| crystal | symmetry | system | functional | result | lab value |
|---|---|---|---|---|---|
| Pd4AuS (palladium gold sulfide) | #15 | - | r²SCAN | field gradient Vzz (Au) 2.93 ×10²¹ V/m²; field gradient's asymmetry (Au) 0.05; quadrupole coupling size (Au) 38.7 MHz; highest NQR line (Au) 19.4 MHz | - |
| α-CuSCN | - | geometry: r2SCAN | G₀W₀@HSE06 | calculated band gap 4.48 eV | CuSCN (phase not stated): band gap 3.6 eV |
| Pt-Cu-Au compound PtCu4Au | #71 | Mössbauer signal from 197Au nuclei | r²SCAN | quadrupole splitting (Au) -2.94 mm/s; field gradient Vzz (Au) -27.7 ×10²¹ V/m²; field gradient's asymmetry (Au) 0.07 | - |
| gamma-MnO(OH) | #14 | - | r2SCAN+U | rms displacement at 298 K (H, a) 0.123 Å; rms displacement at 298 K (H, b) 0.132 Å; rms displacement at 298 K (H, c) 0.120 Å | - |